Simulation summary

Formula & Symmetry & System & Method & Remark & Result & lab value \\
\hline
(0 1 0)-oriented V$_3$C surface & Pnma, orthorhombic & d$_{slab}$ = 9.8 Å & hybrid DFT (HSE06) & - & calculated energy band gap 0.00 eV & - \\
ordered Sr$_{0.5}$Ca$_{0.5}$O$_2$ & C2, monoclinic & lanthanum-on-calcium substitution, 1 in every 9 substituted & DFT-PBEsol & doubtful & calculated maximum gap around the Fermi energy 1.720 eV & - \\
CaLaSe$_2$ & I4$_1$/amd, tetragonal & neutral selenium vacancy, 32-atom supercell, elemental reference states & DFT (r2SCAN) & - & defect formation enthalpy ΔH$_f$ 5.11 eV & - \\
ordered Sn$_{0.5}$Ge$_{0.5}$Si$_2$N$_4$ & I-4, tetragonal & neutral tin vacancy, 56 atoms per supercell & WC & - & calculated HOMO-LUMO gap 0.095 eV & - \\
La$_4$GeSb & P2$_1$/m, monoclinic & - & HSEsol & - & DOS within ~0.4 eV of E$_F$ 0.879 states/eV per atom & - \\
(0 1 0)-oriented Pb$_2$HgS$_2$I$_2$ surface & C2/m, monoclinic & d$_{slab}$ = 4.4 Å & hybrid DFT (HSE06) & - & calculated energy band gap 3.13 eV & - \\
CsIF6 & R-3 & (11-20) surface, 8.1 Å film & DFT-PBEsol & - & specific surface energy 0.03 J m⁻² & - \\
V2Au3 & P4/nmm & Pd substituting for Au (site 2 of 3), 1 in 24 & DFT (r2SCAN) & not the ground state; doubtful: the cells may be in different spin or electronic states, so their differences needn't come from the stated change & substitution energy E$_{sub}$ -1.00 eV & - \\
CuIn$_5$S$_4$Se$_4$ & P-42m, tetragonal & neutral indium vacancy (next to 2 S and 2 Se), 28 atoms per supercell & DD-r2SCANH & - & calculated maximum gap around the Fermi energy 0.507 eV; calculated HOMO-LUMO gap 0.000 eV; cell spin magnetic moment 3 μ_B; largest local spin magnetic moment μ$_{spin}$ 0.442 μ_B & CuIn5S4Se4 (phase not stated): band gap = 1.3 eV (film, spray-pyrolysed) \\
ordered Mg$_{0.5}$Hg$_{0.5}$Te & I-42d, tetragonal & silver-on-magnesium substitution, Ag doping level: 25% & DFT-PBEsol & - & calculated maximum gap around the Fermi energy 0.458 eV; calculated HOMO-LUMO gap 0.000 eV & - \\
VCdI$_4$ & C2/m, monoclinic & - & PBEsol+DMFT & - & calculated energy band gap 2.12 eV & - \\
Ag$_3$Br$_2$Cl$_2$ & P-1, triclinic & - & MACE-MPA-0 (machine-learned potential) & - & ΔE$_f$ -0.50 eV/atom & - \\
YScIr & Pnma & (001) surface, 12.8 Å film & DFT (r2SCAN) & - & specific surface energy 1.20 J m⁻² & - \\
(1 1 0)-oriented Nb$_4$W$_3$Mo$_4$ surface & C2/m, monoclinic & d$_{slab}$ = 4.4 Å & hybrid DFT (HSE06) & - & DOS within ~0.2 eV of E$_F$ 0.818 states/eV per atom & - \\
Mg$_2$Ni$_3$B & R-3m, rhombohedral & aluminum-on-nickel substitution, 1 in every 12 substituted & hybrid DFT (HSE06) & - & substitution energy E$_{sub}$ -0.19 eV & - \\
InAlS3 & Cmc21 & - & TM & - & electron effective mass m* 0.35 m_e & - \\